DFT results

formula; system; theory; remark; isotropic ¹¹⁵In hyperfine coupling [MHz]; principal ¹¹⁵In hyperfine value (smallest in size) [MHz]; principal ¹¹⁵In hyperfine value (middle in size) [MHz]; principal ¹¹⁵In hyperfine value (largest in size) [MHz]
amorphous-phase InGaZnO₄; "In atom (neighbours O at 2.05, 2.07, 2.13, 2.15 and 2.20 Å; nearest metal Zn at 3.03 Å; 4.75 Å from the defect) at an O vacancy (charge +1; the missing O was bonded to 2 In and 2 Zn; nearest metals In at 2.1 Å, Zn at 2.4 Å, In at 2.4 Å, Zn at 2.8 Å and Zn at 3.8 Å)"; LAK on r²SCAN geometries; "not checked against measurements; a learned potential made the glass; it may ionize in a larger cell; the isotropic part lacks core polarization; this form is never the stable one in HSE06"; 178; 176; 177; 181